Computed values

formula & space group & observed & functional & result \\
\hline
Bi$_2$LaO$_4$Se & P4/mmm, no. 123 & - & r2SCAN meta-GGA & bulk modulus B$_0$ 59 GPa \\
IrTa$_6$Sb & Pm-3, no. 200 & - & r2SCAN meta-GGA & ε$_2$^inter(0.5 eV) 78; ε$_2$^inter(0.75 eV) 44; ε$_2$^inter(1 eV) 33; ε$_2$^inter(1.25 eV) 37; ε$_2$^inter(1.5 eV) 38; ε$_2$^inter(2 eV) 42 \\
Y2Pt3In5 & Cmc21 & - & r2SCAN meta-GGA & ρλ along the worst axis 75.3 ×10⁻¹⁶ Ω m² \\
Al$_2$Ag$_2$Se$_3$S & C2, no. 5 & - & r²SCAN shifted to the HSE06 gap & n (λ = 589 nm, E at 8° to a) 2.49; index of refraction at 589 nm almost perpendicular to the ab-plane 2.55; refractive index n along [010] at λ = 589 nm 2.56 \\
In$_3$La$_{10}$Te$_3$ & P-62m, no. 189 & - & r2SCAN meta-GGA & average volume per atom 34 Å³/atom \\
AlCdSbTe & R3m, no. 160 & - & r²SCAN+rVV10 & linear pressure coefficient of E$_g$ 120 meV/GPa; calculated slope of E$_g$ versus the natural logarithm of volume -5.95 eV; calculated dE_g^dir/d ln V -5.95 eV; incompressibility K 49.4 GPa \\
C12H22N10O8 & P-1 & - & r²SCAN+rVV10 & mean Bader atomic volume of carbon 8.3 Å3; mean Bader atomic volume of hydrogen 4.4 Å3; mean Bader atomic volume of oxygen 16.7 Å3; mean Bader atomic volume of nitrogen 10.7 Å3 \\
Pr2Pd2Cd & P4/mbm & - & r2SCAN meta-GGA & density of states at the Fermi level 0.60 per eV per atom \\
SnRhDy & P-62m, no. 189 & - & r2SCAN meta-GGA & number of electrons in occupied 5p states per Sn atom 2.7; occupied Sn 5p band center relative to the Fermi level -2.80 eV \\
CuAg$_2$KSe$_2$ & C2/m, no. 12 & - & r2SCAN meta-GGA & potassium electric field gradient (V$_{zz}$) -0.64 ×10²¹ V/m²; potassium electric field gradient (EFG) asymmetry parameter 0.30; unsigned quadrupole coupling constant (QCC) of K 0.938 MHz; highest nuclear quadrupole resonance frequency of potassium 0.476 MHz; copper electric field gradient (V$_{zz}$) 7.32 ×10²¹ V/m²; copper electric field gradient (EFG) asymmetry parameter 0.25 \\
Y4NiS3 & P2/c & - & r2SCAN meta-GGA & average volume per atom 22 Å³/atom \\
ZnPd$_4$Sc$_2$La & R-3m, no. 166 & - & r2SCAN meta-GGA & number of electrons in occupied 5d states per La atom 2.0; occupied La 5d band center relative to the Fermi level -1.96 eV; number of electrons in occupied 4f states per La atom 0.1; occupied La 4f band center relative to the Fermi level -1.85 eV; number of electrons in occupied 3d states per Sc atom 1.7; occupied Sc 3d band center relative to the Fermi level -2.58 eV \\
PtNi$_2$Sr & R-3m, no. 166 & - & r2SCAN meta-GGA & average volume per atom 19 Å³/atom \\
Ti2CuH2 & I4/mmm & - & r2SCAN meta-GGA & reflectance dip wavelength 400 nm; reflectance at the dip 37 % \\
Na3UPu2S6 & C2/m & - & HSE06 hybrid DFT & calculated minimum vertical gap between the valence and conduction bands 0.79 eV \\
PtCs$_6$Cl$_2$ & Pnnm, no. 58 & - & r²SCAN+rVV10 & chlorine electric field gradient (V$_{zz}$) -0.16 ×10²¹ V/m²; chlorine electric field gradient (EFG) asymmetry parameter 0.30; unsigned quadrupole coupling constant (QCC) of Cl 0.324 MHz; highest nuclear quadrupole resonance frequency of chlorine 0.164 MHz \\
Sn$_3$RuLa & I4mm, no. 107 & - & r2SCAN meta-GGA & average interband ε₂ between 800 and 2500 nm 28 \\
WNa$_3$O$_4$Cl & P4/nmm, no. 129 & - & GW (G₀W₀@r²SCAN) & calculated E$_g$ 7.7 eV \\
NaAgS$_2$O$_3$·H$_2$O & Pc, no. 7 & - & HSE06 hybrid DFT & calculated E$_g$ 3.3 eV \\
PuPtHg & Cmcm & - & r2SCAN meta-GGA & ρλ along the worst axis 24.5 ×10⁻¹⁶ Ω m² \\
hcp iridium & - & Ir (Fm-3m): shear modulus = 214 GPa, Young's modulus = 517 GPa (polycrystal, annealed); Ir (cubic, Fm-3m): Poisson's ratio = 0.2495 (298 K); Ir (fcc, Fm-3m): density = 22.56 g/cm³ (293.15 K); Ir (phase not stated): bulk modulus = 355 GPa (measurement temperature between 1 and 300 K) & r2SCAN meta-GGA & modulus of elasticity in shear 151 GPa; E 400 GPa; Poisson ratio 0.32; density ρ 22.4 g/cm^3; incompressibility K 376 GPa; universal anisotropic index 0.78 \\
SnCrAgSe$_4$ & Imma, no. 74 & - & r2SCAN meta-GGA & m*$_{DOS}$ (electrons) 0.19 mₑ; effective conduction band density of states (300 K) 2.1e+18 cm^-3; E(next same-spin CB) − E(lowest CB) 0.08 eV; valence-band hole effective mass 0.86 mₑ; valence-band density-of-states effective mass 2.1 mₑ; 300 K effective density of valence-band states N$_V$ 7.8e+19 cm^-3 \\
In$_4$Pt$_{13}$La$_6$ & Im-3m, no. 229 & - & r2SCAN meta-GGA & unsigned quadrupole coupling constant (QCC) of In 407 MHz; highest nuclear quadrupole resonance frequency of indium 67.9 MHz \\
CuPd$_2$Ti & Pmmn, no. 59 & - & r2SCAN meta-GGA & colour parameter L* 79; a* value 1; CIELAB b* 3; metric chroma C*$_{ab}$ 3 \\